Computed values

[r2SCAN+U] UB4O8 in C2/c: energy above the hull (EAH) = 0.0 meV atom⁻¹, mass density = 6.11 g/cm^3
[r2SCAN+U] ErCu3Fe4O12 in Im-3 (remark: 4f levels left out): energy above the hull (EAH) = 33 meV atom⁻¹, mass density = 6.46 g/cm^3, total moment (4f moments not included) = 0.00 μB per formula unit
[DFT-r2SCAN] ScIn2F5 in C2/c: energy above the hull (EAH) = 55 meV atom⁻¹, atomisation energy per atom = 4.66 eV per atom, mass density = 4.21 g/cm^3
[r2SCAN+U] Ag3CoF6 in P2_1/c: energy above the hull (EAH) = 0.0 meV atom⁻¹, mass density = 6.03 g/cm^3